Computed values

near-interfacial V_O in an amorphous La₂O₃/HfO₂ bilayer, both layers amorphous, interface 1, depth 5.7 Å into a-La₂O₃, 4 lanthanum neighbors | HSE06 (remark: one site in one model; the glass itself may hold the carrier; includes a wider rearrangement of the stack; not converged with the cell's size; this method missed its lab check) | transition level above valence band of amorphous La2O3 (-1/-2) 4.38 eV | transition level below conduction band of amorphous La2O3 (-1/-2) 0.34 eV | transition level above valence band of amorphous HfO2 (-1/-2) 5.09 eV | transition level below conduction band of amorphous HfO2 (-1/-2) 0.46 eV
oxygen vacancy with incorporated chlorine near the interface between amorphous La₂O₃ and the amorphous SiO₂ beneath it, in the amorphous La₂O₃, 1.8 Å away from interface 1 | TASK (remark: one site in one model; the glass itself may hold the carrier; includes a wider rearrangement of the stack; the same calculation in HSE06 missed its lab check) | transition level above valence band of amorphous La2O3 (+1/0) 4.07 eV | transition level above valence band of amorphous La2O3 (0/-1) 4.65 eV